Relaxed structures from a DFT study of interstitial O near the interface of SiO2 on Si0.75Ge0.25(110) strained to Si

They can include metastable forms and reference structures, such as a clean host or a free molecule. Learned potentials proposed many of the starting structures, and made any amorphous part.

A periodic cell (Ge48H12O147Si256), relaxed in HSE06:
463
Lattice="10.8886 11.5491 0 -10.8886 11.5491 0 -0.1192 0.8476 31.2664" pbc="T T T"
Si 1.513 4.093 0.558
Si -2.923 6.08 0.649
Si -9.389 11.871 0.643
Si 1.5 11.87 0.643
Si 1.513 15.647 0.555
Si -2.921 17.633 0.639
Si 2.863 6.038 0.686
Si 1.469 7.902 0.668
Si -8.158 9.883 0.727
Si 2.731 9.882 0.729
Si -2.95 13.718 0.654
Si 7.935 13.717 0.658
Si 2.865 17.591 0.683
Si 1.468 19.452 0.665
Si 6.708 8.038 0.85
Si -2.823 9.94 0.813
Si 8.063 9.942 0.811
Si -7.983 13.752 0.791
Si 2.902 13.755 0.791
Si -4.2 15.69 0.85
Si -4.179 8.037 0.854
Si -4.257 11.775 0.866
Si 6.628 11.774 0.872
Si 6.684 15.688 0.857
Si 0.001 0.307 2.517
Si -1.391 2.208 2.472
Si 0.018 4.126 2.462
Si -1.394 6.027 2.476
Si 0.002 11.857 2.518
Si -1.389 13.758 2.471
Si 0.019 15.677 2.462
Si -1.394 17.578 2.471
Ge 0.014 7.956 2.58
Si -1.35 9.93 2.624
Ge 0.015 19.505 2.579
Si -1.35 21.479 2.619
Si 4.028 6.049 2.719
Si -6.899 9.909 2.711
Si 3.989 9.908 2.713
Si 4.027 17.599 2.719
Ge -5.496 7.998 2.806
Ge 5.393 7.998 2.804
Si -5.54 11.8 2.794
Si 5.344 11.801 2.799
Si -6.836 13.733 2.799
Si 4.047 13.733 2.802
Ge -5.482 15.678 2.823
Ge 5.402 15.677 2.828
Si 1.284 4.167 4.492
Si -2.688 6.049 4.501
Si -9.655 11.823 4.548
Si -2.728 13.749 4.471
Si 8.159 13.748 4.472
Si 1.283 15.717 4.493
Si -2.686 17.599 4.497
Si 2.666 6.053 4.606
Si 1.298 7.948 4.619
Ge -8.245 9.908 4.649
Ge -2.703 9.911 4.608
Ge 8.185 9.911 4.603
Si -4.102 11.845 4.624
Si 1.232 11.823 4.551
Si 6.785 11.844 4.625
Ge -8.279 13.754 4.649
Si 2.667 17.602 4.607
Si 1.299 19.497 4.617
Si -4.063 7.95 4.681
Si 6.827 7.95 4.677
Ge 2.642 9.907 4.65
Ge 2.606 13.754 4.654
Si -4.027 15.686 4.668
Si 6.859 15.685 4.672
Si -0.04 0.248 6.512
Ge -1.424 2.173 6.483
Ge -0.023 4.157 6.495
Si -1.393 6.095 6.467
Si 4.081 6.05 6.502
Si -0.041 11.796 6.515
Ge -1.425 13.723 6.484
Ge -0.023 15.706 6.497
Si -1.392 17.645 6.465
Si 4.081 17.598 6.505
Si -5.456 7.977 6.575
Si -0.03 7.986 6.554
Si 5.434 7.978 6.572
Si -6.803 9.905 6.569
Si -1.379 9.894 6.589
Si 4.085 9.905 6.57
Si -5.429 11.813 6.564
Si 5.459 11.812 6.564
Ge -6.811 13.763 6.59
Ge 4.075 13.762 6.595
Si -5.419 15.702 6.556
Si 5.468 15.7 6.561
Si -0.027 19.535 6.552
Si -1.377 21.443 6.581
Ge -2.769 6.07 8.422
Ge -2.768 17.621 8.42
Si 1.334 4.116 8.477
Ge 2.714 6.061 8.467
Si -4.144 8.015 8.528
Si 1.334 8.008 8.475
Si 6.746 8.017 8.524
Si -8.15 9.882 8.501
Si -2.747 9.905 8.505
Si 2.738 9.881 8.502
Si 8.145 9.905 8.495
Ge -9.543 11.824 8.47
Si -4.099 11.823 8.493
Ge 1.343 11.822 8.474
Si 6.791 11.822 8.491
Si -2.767 13.746 8.469
Si 8.123 13.745 8.469
Si -8.188 13.779 8.528
Si 2.699 13.777 8.534
Si -4.116 15.66 8.49
Si 1.333 15.663 8.481
Si 6.772 15.657 8.495
Ge 2.716 17.607 8.473
Si 1.338 19.555 8.474
Si -1.399 2.196 10.389
Si -0.013 4.093 10.403
Ge -1.344 6.073 10.393
Si 4.074 6.1 10.422
Si 0.014 8.034 10.427
Si -1.384 9.911 10.424
Si -10.924 11.828 10.434
Ge -5.487 11.823 10.446
Si -0.04 11.826 10.437
Ge 5.402 11.821 10.443
Si -1.402 13.744 10.391
Si -0.013 15.641 10.408
Ge -1.342 17.622 10.391
Si 4.077 17.643 10.429
Si 0.02 19.58 10.426
Si -1.374 21.459 10.407
Si -5.464 7.996 10.479
Si 5.428 7.997 10.476
Si -6.857 9.87 10.468
Si 4.031 9.87 10.47
Si -6.881 13.761 10.458
Si 4.005 13.757 10.466
Ge -5.477 15.685 10.451
Ge 5.413 15.678 10.459
Si 1.317 4.114 12.343
Ge 2.668 6.083 12.339
Si -9.541 11.814 12.35
Si 8.137 13.75 12.315
Si -2.76 13.75 12.315
Ge -2.763 6.069 12.371
Si -4.152 8.006 12.435
Si 1.297 8.039 12.402
Si 6.747 8.006 12.428
Si -8.18 9.91 12.414
Ge -2.733 9.913 12.406
Si 2.703 9.912 12.415
Ge 8.166 9.911 12.38
Si -4.12 11.848 12.406
Si 1.335 11.812 12.357
Si 6.778 11.846 12.396
Si -8.212 13.747 12.383
Si 2.671 13.741 12.392
Si -4.103 15.654 12.396
Si 1.315 15.657 12.35
Si 6.785 15.65 12.407
Ge -2.751 17.615 12.376
Ge 2.675 17.622 12.351
Si 1.311 19.581 12.399
Ge -1.357 2.223 14.243
Si -0.01 4.182 14.274
Si -1.372 6.087 14.291
Ge 4.109 6.082 14.303
Si -0.041 8.001 14.347
Si -5.475 11.832 14.328
Ge 0.005 11.789 14.347
Si 5.423 11.837 14.315
Si -6.83 13.735 14.283
Si 4.057 13.728 14.291
Ge -1.378 13.775 14.25
Si -5.465 15.636 14.301
Si 5.425 15.625 14.319
Si 0.004 15.709 14.294
Si -1.35 17.628 14.295
Ge 4.102 17.62 14.329
Si -0.02 19.54 14.343
Ge 0.03 23.335 14.344
Si -5.464 8.043 14.396
Si 5.43 8.053 14.384
Si -6.858 9.926 14.385
Si -1.426 9.878 14.414
Si 4.033 9.935 14.38
Si -1.397 21.423 14.368
Si 1.432 4.141 16.123
Si 1.456 15.652 16.148
Ge -2.825 6.069 16.178
Si 2.734 6.056 16.227
Si 6.765 11.838 16.242
Si 2.783 13.728 16.248
Si -8.148 13.766 16.204
Si 6.746 15.639 16.247
Si -4.143 15.668 16.224
Ge -2.805 17.627 16.178
Ge 1.318 7.98 16.334
Si -2.825 9.925 16.325
Si 8.086 9.922 16.252
Si -4.162 11.847 16.272
Si -9.516 11.856 16.331
Si 1.357 11.866 16.322
Ge -2.706 13.757 16.269
Ge 8.216 13.751 16.264
Si 2.729 17.585 16.262
Si -4.21 8.024 16.399
Si 6.692 8.04 16.381
Si -8.164 9.921 16.378
Si 2.71 9.941 16.363
Ge 1.308 19.528 16.355
Si -1.387 5.945 18.027
Si -1.369 17.494 18.037
Si 0.18 4.225 18.057
Si 0.184 15.745 18.064
Si -1.198 2.335 18.172
Si 4.03 6.077 18.165
Si -0.183 7.943 18.229
Si -1.407 9.94 18.2
Si -0.026 11.833 18.247
Si 5.461 11.807 18.196
Si 4.121 13.723 18.195
Si -1.236 13.884 18.171
Si -7.035 14.104 18.239
Si 5.459 15.626 18.216
Si -5.437 15.787 18.168
Si 4.038 17.477 18.196
Si -0.228 19.529 18.238
Si -1.47 21.533 18.163
Si -5.347 11.576 18.297
Si -0.013 23.367 18.252
Si -5.602 7.86 18.38
Si 5.282 8.006 18.359
Si -6.895 9.848 18.397
Si 3.995 10.013 18.368
O -6.277 12.79 18.83
H -8.109 14.407 19.213
O -2.293 5.505 19.337
O -2.28 17.058 19.342
O -4.185 11.435 19.413
H 3.203 13.719 19.371
O -2.265 14.311 19.385
O 8.661 14.305 19.386
O 0.97 4.444 19.5
O 3.112 5.978 19.522
O 6.437 11.734 19.52
O -4.506 15.684 19.531
O 1.026 15.882 19.49
O 8.539 10.13 19.552
O -10 11.587 19.608
O 0.872 11.652 19.613
O 6.404 15.631 19.572
O 3.115 17.474 19.555
O -2.088 9.982 19.712
O 3.119 10.31 19.743
O -4.783 7.63 19.812
O 6.082 7.699 19.787
O -7.787 10.184 19.751
Si -2.91 4.126 19.923
Si -2.938 15.69 19.911
Si 1.924 5.377 20.423
Si 1.908 16.87 20.427
Si 0.3 7.939 20.524
Si -3.277 10.714 20.514
Si 7.429 10.873 20.454
Si 0.268 19.463 20.518
Si -9.119 10.627 20.572
Si 1.766 10.692 20.564
O 1.1 6.618 21.039
O 1.047 9.307 20.957
O 1.034 18.105 20.987
O 1.023 20.812 21
H -1.015 7.917 21.182
H -1.056 19.459 21.165
Si -4.74 8.124 21.345
Si 6.113 8.203 21.317
O -4.102 9.607 21.345
O 6.659 9.723 21.288
O -2.612 4.139 21.483
O -2.757 11.844 21.538
O 8.077 11.906 21.511
O -2.666 15.695 21.476
O 2.517 4.519 21.643
O 2.487 16.054 21.682
O -8.916 11.439 21.942
O 1.957 11.479 21.949
O -6.221 8.216 22.006
O 4.638 8.233 21.998
O -3.899 7.136 22.332
O -3.897 18.775 22.284
O -7.834 13.65 22.557
O 3.092 13.654 22.598
O -5.937 15.482 22.552
O 4.947 15.525 22.579
Si -7.537 15.227 22.712
Si 3.353 15.239 22.745
Si -2.156 4.58 22.945
Si -2.191 16.139 22.932
O -1.681 6.133 23.041
Si -3.171 12.348 23.018
Si 7.689 12.375 23.008
O -4.259 13.532 22.997
O 6.6 13.556 23.014
O -1.72 17.694 23.012
Si -8.815 12.512 23.143
Si 2.077 12.533 23.163
O -0.927 3.68 23.445
O -0.956 15.24 23.424
Si -2.777 7.233 23.514
Si -2.79 18.82 23.485
O 0.689 1.645 23.634
Si -6.421 8.332 23.61
Si 4.453 8.343 23.603
O 0.702 13.243 23.638
Si -4.808 14.927 23.584
Si 6.081 14.96 23.602
O -2.459 8.826 23.671
O -2.466 20.41 23.657
O -3.516 4.362 23.816
O -3.864 11.129 23.783
O 7.002 11.149 23.767
O -1.854 12.794 23.81
O 9.015 12.8 23.796
O -3.541 15.908 23.815
O -7.646 9.296 23.971
O 3.226 9.3 23.973
Si -0.686 2.26 24.184
O 2.941 4.049 24.243
O 4.104 6.875 24.206
O 5.834 8.904 24.249
Si -0.687 13.834 24.18
O 4.105 18.417 24.216
O -5.044 8.888 24.263
O 2.937 15.608 24.274
Si -3.641 9.682 24.417
Si 7.234 9.706 24.405
O -8.192 11.781 24.451
O 2.673 11.781 24.469
H 0.4 9.183 24.83
O 0.804 10.05 24.839
H 0.418 20.74 24.803
O 0.82 21.607 24.825
Si -8.474 10.27 24.964
Si 2.398 10.266 24.972
O -5.558 14.781 25.021
O 5.342 14.825 25.045
O -3.053 18.4 25.048
O -3.048 6.822 25.074
Si -6.993 15.337 25.534
Si 3.897 15.352 25.561
Si 3.614 6.691 25.742
O -0.767 2.521 25.79
O -0.764 14.104 25.783
Si 3.606 18.249 25.751
O 2.013 6.944 25.869
O 2.005 18.51 25.864
O -3.271 9.912 25.971
O 7.604 9.936 25.958
O -0.586 7.143 26.143
O -0.594 18.702 26.138
O 4.022 5.223 26.279
Si -2.061 6.462 26.308
O -1.823 16.438 26.342
O 4.005 16.786 26.31
Si -2.077 18.031 26.29
O -1.8 4.87 26.354
O -7.991 10.028 26.496
O 2.892 10.016 26.5
H -4.193 12.249 26.472
H 6.656 12.258 26.474
O -7.64 14.24 26.509
O 3.263 14.24 26.526
O -6.514 7.84 26.584
O 4.378 7.83 26.581
Si 0.817 7.033 26.949
Si 0.809 18.594 26.944
Si -1.41 3.427 26.966
Si -4.094 10.884 26.988
Si 6.779 10.895 26.986
Si -1.419 15.001 26.959
O -5.552 10.263 27.186
O 5.332 10.252 27.197
Si -6.795 9.272 27.28
Si 4.089 9.259 27.281
O -2.742 14.358 27.646
O -2.753 18.594 27.641
O -2.733 7.029 27.658
O 8.147 14.349 27.653
O -9.489 12.857 27.819
O 1.392 12.863 27.819
O 0.887 5.77 27.923
O 1.017 8.312 27.899
Si -8.22 13.841 27.947
O 0.89 17.331 27.918
O 1.009 19.872 27.896
Si 2.662 13.843 27.957
O -0.384 3.58 28.21
O -0.395 15.154 28.205
O -3.382 10.886 28.437
O 7.505 10.903 28.427
O -1.001 12.033 28.576
O 9.891 12.039 28.573
O 2.196 3.639 28.714
O -1.187 9.437 28.736
O 2.186 15.193 28.717
O -1.194 20.993 28.737
Si 0.81 4.46 28.835
O -7.012 8.888 28.841
O 3.867 8.874 28.841
O -7.113 13.062 28.835
Si 0.805 16.023 28.832
O -3.498 4.955 28.949
O 3.761 13.059 28.851
O -3.483 16.512 28.945
Si -3.453 6.551 29.014
Si -10.327 12.129 28.986
Si 0.56 12.125 28.985
Si -3.413 14.916 29.012
Si 7.47 14.909 29.015
Si -3.454 18.108 29.005
O -4.958 7.146 29.096
Si 0.375 9.189 29.073
O 1.132 10.618 29.145
Si -1.941 10.82 29.107
Si 8.944 10.831 29.102
O -4.936 14.412 29.106
O 5.949 14.398 29.105
O -4.964 18.688 29.096
Si 0.368 20.743 29.075
O 1.129 22.17 29.151
Si -6.115 7.992 29.854
Si 4.77 7.986 29.855
Si -6.074 13.633 29.929
Si 4.81 13.63 29.935
O -2.57 6.983 30.314
O -2.565 14.477 30.333
O 8.319 14.474 30.337
O -2.571 18.545 30.303
O 0.567 4.846 30.385
O -10.207 12.88 30.415
O 0.68 12.875 30.415
O 0.564 16.408 30.383
O 0.5 8.521 30.535
O 0.494 20.07 30.535
O 3.782 6.987 30.663
O -2.042 10.912 30.709
O 8.838 10.924 30.704
O 3.783 18.542 30.659
O -5.366 12.474 30.8
O 5.516 12.471 30.809
O -5.371 8.998 30.872
O 5.515 8.996 30.868
H 3.563 10.749 30.862
H -7.326 10.754 30.861
O -6.894 14.605 30.925
O 3.997 14.61 30.93
H -5.297 16.576 31.003
H 5.59 16.579 31.009
